Calculated properties

Ca2H6Mg in P-3m1, No. 164 / DFT-HSE06 / volume 10.4 Å³ per atom